1. Cu2GaTe3 [Cc], (22-1) surface: r²SCAN E_surf 0.44 J m-2
2. TaRu2 [No. 62], (1 0 0)-oriented surface: r²SCAN E_surf 3.00 J m-2
3. Zr3Sn4Sb2 [No. 5], (2 0 1)-oriented surface: r²SCAN E_surf 0.94 J m-2
4. AgMgGaTe3 [No. 9], (1 1 1)-oriented surface: r2SCAN+rVV10 E_surf 0.47 J m-2
5. Bi3Te [No. 25], (1 2 0)-oriented surface: r2SCAN+rVV10 E_surf 0.33 J m-2
6. Sr4Sn2Se9 [No. 55], (0 2 1)-oriented surface: r2SCAN+rVV10 E_surf 0.49 J m-2
7. Ag2SiTe3 [No. 44], (0 1 1)-oriented surface: r2SCAN+rVV10 E_surf 0.38 J m-2
8. Lu4Ni2PbGe4 [No. 12], (2 0 1)-oriented surface, non-spin-polarized: r²SCAN E_surf 1.08 J m-2
9. CaScGaO4 [No. 160], (10-14)-oriented surface: r²SCAN (remark: may be polar) E_surf 0.87 J m-2
10. Zr3BS3 [No. 11], (0 0 1)-oriented surface: r²SCAN E_surf 0.36 J m-2
11. LiErO2 [P21/c], (121) surface: r²SCAN E_surf 1.04 J m-2
12. Zr6Ni16Si7 G-phase, (2 1 0)-oriented surface, non-spin-polarized: r²SCAN E_surf 2.50 J m-2
13. Al2Sn2O7 [No. 15], (1 1 -2)-oriented surface: r²SCAN E_surf 1.17 J m-2
14. Pt3Sn2 [No. 63], (1 3 0)-oriented surface: r²SCAN E_surf 1.06 J m-2
15. Sc3PdAl3Si2 [No. 189], (10-10)-oriented surface: r2SCAN+rVV10 E_surf 1.60 J m-2
16. Mg2In [No. 189], (11-21)-oriented surface: r²SCAN E_surf 0.62 J m-2